With r2SCAN meta-GGA, we obtain for a Ga atom (neighbours O at 1.89, 1.90, 2.08 and 2.12 Å; H at 1.63 Å; nearest metal Ga at 2.96 Å; 1.63 Å from the defect) at an O vacancy holding one H (charge -1; as H on metal; the missing O was bonded to 2 Ga and 1 Zn; nearest metals Ga at 1.6 Å, Zn at 1.8 Å, Ga at 3.1 Å, Zn at 3.4 Å and Ga at 3.5 Å) in amorphous ternary oxide containing gallium and zinc in a mole ratio of 2 to 1 (remark: not checked against measurements; a learned potential made the glass; metals trap two of the electrons; without the cell's charged background, about 0.2 eV higher per unit of positive charge; with the core hole its sign may differ) an initial-state Ga 1s binding-energy shift (relative to its element's mean in the defect-free film) of 0.46 eV and an initial-state Ga 1s binding-energy shift (relative to the same atom without the defect) of 0.57 eV. With r2SCAN meta-GGA, we obtain for a Ga atom (bonded to 4 O; 2.79 Å from the defect) at an O vacancy holding two H (charge +2; as one H on metal and a hydroxyl; the missing O was bonded to 3 Ga; nearest metals Ga at 1.8 Å, Ga at 2.3 Å, Ga at 2.7 Å, Ga at 3.0 Å and Ga at 3.0 Å) in amorphous ternary oxide containing indium and gallium in a mole ratio of 1 to 2 (remark: not checked against measurements; a learned potential made the glass; without the cell's charged background, about 0.2 eV higher per unit of positive charge; with the core hole its sign may differ) an initial-state Ga 1s binding-energy shift (relative to its element's mean in the defect-free film) of -0.12 eV and an initial-state Ga 1s binding-energy shift (relative to the same atom without the defect) of 0.07 eV.